PBE0-D3(BJ)/SMD//B3LYP-D4 gives HF attack on an In(OH)F(H2O)-OIn(OH)2(H2O) cluster representing In2O3 with In–O bond rupture in aqueous medium (microsolvated by 3 extra waters, 1 mol/L etchant, metal binds the entering ligand first) (remark: this method missed its lab check; includes the metal's uptake of water; the metal may hold too few waters; forms with a further bridge, which can be much lower, were left out) a ΔG(separated reactants → reactant complex) at 25 °C of -66.0 kJ mol⁻¹ and a ΔG_TS1 relative to the sum of the isolated reactants (In–F bond making, T = 25 °C) of -23.5 kJ mol⁻¹.
ωB97M-V/SMD//B3LYP-D4 predicts that the aqueous oxidation of the Si-Si bond of SiH(OSiH3)(SiH3)-SiH3 (a cluster model of silicon's native oxide) by peracetic acid with HF (+3 explicit H2O, [preassociated etchant] = 1 M, stepwise oxidation) (remark: this method missed its lab check) has a ΔG(separated reactants → reactant complex) at 25 °C of 26.9 kJ mol⁻¹, a free energy of activation from the separated reactants to the first transition state at 25 °C (Si–O bond formation with 3 hydrogen transfers) of 86.5 kJ mol⁻¹, a ΔG of the adduct intermediate with respect to the separate reactants at 25 °C of 79.3 kJ mol⁻¹, a ΔG‡ of TS2 for Si–O formation with Si–Si cleavage, O–O cleavage and H transfer at 25 °C, measured from the separated reactants of 92.1 kJ mol⁻¹ and a free energy of the product complex with respect to the isolated reactants at 25 °C of -509.1 kJ mol⁻¹.
ωB97M-V/SMD//B3LYP-D4 predicts that the aqueous cleavage of the Si-N bond of Si(OH)3-NHSi(OH)3 (a cluster model of silicon nitride) by two HF (3 further explicit waters, etchant at 1 mol/L, its parts already together, associative path) (remark: this method missed its lab check) has a ΔG(separated reactants → reactant complex) at 25 °C of 15.9 kJ mol⁻¹, a free energy of activation from the separated reactants to the first transition state at 25 °C (Si–F bond formation with 2 hydrogen transfers) of 35.8 kJ mol⁻¹, a ΔG of the adduct intermediate with respect to the separate reactants at 25 °C of -14.2 kJ mol⁻¹, a ΔG‡(TS2) with respect to the separated reactants for Si–N bond scission at 25 °C of 1.3 kJ mol⁻¹ and a free energy of the product complex with respect to the isolated reactants at 25 °C of -55.3 kJ mol⁻¹.
ωB97M-V/C-PCM//B3LYP-D4 gives H3PO4 attack on a TaO(OH)2-OTaO(OH)2 cluster representing Ta2O5 with Ta–O bond rupture in aqueous medium (+1 explicit H₂O, etchant 1 mol/L, metal coordinates the incoming group first) (remark: this method missed its lab check; includes the metal's uptake of water; the metal may hold too few waters; forms with a further bridge, which can be much lower, were left out) a ΔG(separated reactants → reactant complex) at 25 °C of -44.7 kJ mol⁻¹, a ΔG for forming the first intermediate, with the bond unbroken and a new non-water ligand on the metal, from the separate reactants at 25 °C of -101.5 kJ mol⁻¹, a Gibbs free energy of TS2 (Ta–O bond formation with H transfer) relative to the separated reactants at 25 °C of -96.0 kJ mol⁻¹, a relative Gibbs energy ΔG of INT2 (bond uncleaved, incoming non-water group bound to the metal, 25 °C, separated reactants as zero) of -125.7 kJ mol⁻¹, a Gibbs energy ΔG of the Ta–O bond-breaking transition state TS3 at 25 °C referenced to infinitely separated reactants of -48.1 kJ mol⁻¹ and a free energy of the product complex with respect to the isolated reactants at 25 °C of -46.4 kJ mol⁻¹.
ωB97M-V/SMD//B3LYP-D4 predicts that hydrolysis of the Sn–O bond in the SnO2 cluster model Sn(OH)3-OSn(OH)3 by H2O in aqueous solution (hydrolyzed in pure water, 3 more waters included explicitly) (remark: this method missed its lab check; includes the metal's uptake of water; the metal may hold too few waters; forms with a further bridge, which can be much lower, were left out) has a ΔG(separated reactants → reactant complex) at 25 °C of -96.1 kJ mol⁻¹, a free energy barrier to Sn–O bond breaking measured from the isolated reactants at 25 °C of -48.9 kJ mol⁻¹ and a free energy of the product complex with respect to the isolated reactants at 25 °C of -58.5 kJ mol⁻¹.
ωB97M-V/SMD//B3LYP-D4 predicts that the aqueous cleavage of the Ga-N bond of Ga(OH)F(H2O)-NHGa(OH)2(H2O) (a cluster model of GaN) by HF (3 further explicit waters, etchant at 1 mol/L, a path on which the metal first binds the new group) (remark: this method missed its lab check; includes the metal's uptake of water; the metal may hold too few waters; forms with a further bridge, which can be much lower, were left out) has a ΔG(separated reactants → reactant complex) at 25 °C of -6.4 kJ mol⁻¹, a ΔG_TS1 relative to the sum of the isolated reactants (Ga–F bond making, T = 25 °C) of 3.5 kJ mol⁻¹, a Gibbs energy with respect to the infinitely separated reactants of the intermediate with the bond intact and a new group other than water coordinated to the metal at 25 °C of -30.8 kJ mol⁻¹, a ΔG‡(TS2) with respect to the separated reactants for Ga–N bond scission at 25 °C of 31.9 kJ mol⁻¹ and a free energy of the product complex with respect to the isolated reactants at 25 °C of -35.2 kJ mol⁻¹.
PBE0-D3(BJ)/SMD//B3LYP-D4 predicts that the oxidation of the Ge–Si bond in the SiGe cluster model GeH(OH)2-SiH3 by H2SO5 in aqueous solution (+3 explicit H2O, [preassociated etchant] = 1 M, stepwise oxidation) (remark: this method missed its lab check) has a ΔG(separated reactants → reactant complex) at 25 °C of -4.0 kJ mol⁻¹, a free energy of activation from the separated reactants to the first transition state at 25 °C (Si–O bond formation with 2 hydrogen transfers) of 65.8 kJ mol⁻¹, a relative Gibbs free energy of Int1 (bond unbroken, 25 °C, separated reactants = 0) of 68.0 kJ mol⁻¹, a G_rel of transition state 2 (H transfer and Ge–Si bond rupture, 25 °C, zero at the isolated reactants) of 73.5 kJ mol⁻¹, a ΔG(INT2) vs. separated reactants (bond broken, site left vacant, 25 °C) of 19.4 kJ mol⁻¹ and a Gibbs energy of the third transition state relative to the separated reactants (Ge-O forms, O-O breaks and 3 H transfers, 25 °C) of 51.4 kJ/mol.
ωB97M-V/C-PCM//B3LYP-D4 predicts that aqueous H2O attack on the Si-O bond of the SiF3-OSi(CH3)3 cluster (silylated oxide or low-k film model) (3 additional explicit water molecules, pure water, associative mechanism) (remark: this method missed its lab check) has a ΔG(separated reactants → reactant complex) at 25 °C of 34.1 kJ mol⁻¹, a G(first intermediate, adduct) − G(separated reactants) at 25 °C of 31.0 kJ mol⁻¹, a relative Gibbs energy of the adduct INT2 (25 °C, separated reactants as zero) of 43.7 kJ mol⁻¹, a G(INT3, adduct) − G(separated reactants) at 25 °C of 33.6 kJ mol⁻¹ and a Gibbs free energy of the fourth transition state (Si-O bond cleavage) relative to the separated reactants at 25 °C of 46.6 kJ mol⁻¹.
ωB97M-V/SMD//B3LYP-D4 predicts that the aqueous oxidation of the Si-H bond of Si(SiH3)2(OH)-H (a cluster model of silicon) by H2O2 with HCl (3 further explicit waters, etchant at 1 mol/L, its parts already together, multistep oxidation) (remark: this method missed its lab check) has a ΔG(separated reactants → reactant complex) at 25 °C of 20.4 kJ mol⁻¹, a free energy of TS1 (Si–O formation with H transfer) relative to the isolated reactants at 25 °C of 40.3 kJ mol⁻¹, a G(first intermediate, adduct) − G(separated reactants) at 25 °C of 40.3 kJ mol⁻¹, a ΔG‡(TS2, H transfer) measured from the separated reactants at 25 °C of 47.5 kJ mol⁻¹, a relative Gibbs energy of the adduct INT2 (25 °C, separated reactants as zero) of 37.1 kJ mol⁻¹ and a Gibbs energy of the third transition state relative to the separated reactants (H-O forms, Si-H breaks, O-O breaks and 3 H transfers, 25 °C) of 104.8 kJ/mol.
PBE0-D3(BJ)/SMD//B3LYP-D4 gives the wet-etch step cleaving the Si-H bond of SiH2(CH3)-H (cluster model of H-rich SiC or SiCO) with HF2⁻ in water (3 added explicit waters, c(etchant) = 1 mol/L, along the associative path) (remark: this method missed its lab check) a ΔG(separated reactants → reactant complex) at 25 °C of 27.6 kJ mol⁻¹, a ΔG_TS1 relative to the sum of the isolated reactants (Si–F bond making, T = 25 °C) of 83.7 kJ mol⁻¹, a ΔG of the adduct intermediate with respect to the separate reactants at 25 °C of 78.1 kJ mol⁻¹ and a free energy of the product complex with respect to the isolated reactants at 25 °C of -38.2 kJ mol⁻¹.
LC-ωPBE-D3(BJ)/SMD//B3LYP-D4 gives Ge-O bond breaking in the cluster Ge(GeH3)(OH)2-OGeH3, modelling the native oxide of germanium, by HCl in aqueous solution (with 3 extra water molecules treated explicitly, 1 mol L⁻¹ preassembled etchant, via an associative pathway) (remark: this method missed its lab check) a ΔG(separated reactants → reactant complex) at 25 °C of 7.8 kJ mol⁻¹, a free energy of TS1 (Ge–Cl formation with H transfer) relative to the isolated reactants at 25 °C of 19.7 kJ mol⁻¹, a ΔG of the adduct intermediate with respect to the separate reactants at 25 °C of 15.2 kJ mol⁻¹, a ΔG‡(TS2) with respect to the separated reactants for Ge–O bond scission at 25 °C of 20.4 kJ mol⁻¹ and a free energy of the product complex with respect to the isolated reactants at 25 °C of 11.0 kJ mol⁻¹.
PBE0-D3(BJ)/SMD//B3LYP-D4 predicts that F⁻-mediated splitting of Si(GeH3)(OH)2-GeH3 (SiGe model cluster) at its Si–Ge bond under aqueous conditions (1 explicit waters beyond the reactants, c(etchant) = 1 mol/L, associative) (remark: this method missed its lab check; with so few waters the separated reactants lie too high, so the etchant seems too reactive) has a ΔG(separated reactants → reactant complex) at 25 °C of -16.9 kJ mol⁻¹, a ΔG_TS1 relative to the sum of the isolated reactants (Si–F bond making, T = 25 °C) of 13.2 kJ mol⁻¹, a G(first intermediate, adduct) − G(separated reactants) at 25 °C of -13.8 kJ mol⁻¹, a ΔG‡(TS2) with respect to the separated reactants for Si–Ge bond scission at 25 °C of -10.8 kJ mol⁻¹, a Gibbs energy of the 2nd intermediate with respect to the infinitely separated reactants at 25 °C (bond ruptured, new group attached to the centre) of -30.2 kJ mol⁻¹ and a Gibbs free energy change at 25 °C from the isolated reactants to the third transition state (transfer of hydrogen) of -18.3 kJ mol⁻¹.
ωB97M-V/SMD//B3LYP-D4 gives the aqueous-phase reaction of HF2⁻ with SiH(SiH3)2-SiH3 (Si cluster model) that breaks the Si-Si bond (1 explicit waters beyond the reactants, c(etchant) = 1 mol/L, associative) (remark: this method missed its lab check; with so few waters the separated reactants lie too high, so the etchant seems too reactive) a ΔG(separated reactants → reactant complex) at 25 °C of 32.0 kJ mol⁻¹, a ΔG_TS1 relative to the sum of the isolated reactants (Si–F bond making, T = 25 °C) of 67.9 kJ mol⁻¹, a G(first intermediate, adduct) − G(separated reactants) at 25 °C of 63.5 kJ mol⁻¹, a Gibbs energy of the 2nd intermediate with respect to the infinitely separated reactants at 25 °C (bond ruptured, new group attached to the centre) of 97.9 kJ mol⁻¹ and a free energy of the product complex with respect to the isolated reactants at 25 °C of -55.7 kJ mol⁻¹.
ωB97M-V/SMD//B3LYP-D4 predicts that H3PO4 attack on a Si(OH)F2-OSiH3 cluster representing SiO2 with Si–O bond rupture in aqueous medium (2 added explicit waters, c(etchant) = 1 mol/L, along the associative path) (remark: this method missed its lab check) has a ΔG(separated reactants → reactant complex) at 25 °C of 6.6 kJ mol⁻¹, a ΔG_TS1 relative to the sum of the isolated reactants (Si–O bond making, T = 25 °C) of 20.9 kJ mol⁻¹, a G(first intermediate, adduct) − G(separated reactants) at 25 °C of 15.4 kJ mol⁻¹, a relative Gibbs energy of the adduct INT2 (25 °C, separated reactants as zero) of 46.7 kJ mol⁻¹ and a free energy of the product complex with respect to the isolated reactants at 25 °C of 32.6 kJ mol⁻¹.
ωB97M-V/SMD//B3LYP-D4 predicts that F⁻-assisted H2O2 oxidation of the Si–H bond in SiH3-H in water (+3 explicit H2O, [preassociated etchant] = 1 M, stepwise oxidation) (remark: this method missed its lab check) has a ΔG(separated reactants → reactant complex) at 25 °C of 19.3 kJ mol⁻¹, a free energy of activation from the separated reactants to the first transition state at 25 °C (Si–O bond formation with 2 hydrogen transfers) of 73.8 kJ mol⁻¹, a ΔG of the adduct intermediate with respect to the separate reactants at 25 °C of 73.4 kJ mol⁻¹, a second transition-state free energy at 25 °C for oxygen–hydrogen bond formation with hydrogen transfer and cleavage of the Si–H and O–O bonds, referenced to infinitely separated reactants of 123.6 kJ mol⁻¹ and a free energy of the product complex with respect to the isolated reactants at 25 °C of -404.0 kJ mol⁻¹.
ωB97M-V/C-PCM//B3LYP-D4 gives the oxidation of the In–As bond in the InAs cluster model In(OH)2(H2O)-AsH2 by H2O2 in aqueous solution (1 extra explicit H2O, 1 M etchant, multistep oxidation) (remark: this method missed its lab check; includes the metal's uptake of water; the metal may hold too few waters) a ΔG(separated reactants → reactant complex) at 25 °C of -10.7 kJ mol⁻¹, a G_rel(INT1), separated-reactant reference, intact bond and no new group other than water on the metal after the oxidant splits, 25 °C of -227.6 kJ mol⁻¹, a Gibbs energy of the In–O bond-forming transition state (TS2) at 25 °C measured from the reactants at infinite separation of -217.8 kJ mol⁻¹, a Gibbs energy of the second intermediate relative to the separated reactants (with the bond whole and a new group other than water on the metal after the oxidant has split, 25 °C) of -224.7 kJ/mol, a Gibbs energy ΔG of the In–As bond-breaking transition state TS3 at 25 °C referenced to infinitely separated reactants of -237.7 kJ mol⁻¹ and a free energy of the product complex with respect to the isolated reactants at 25 °C of -266.4 kJ mol⁻¹.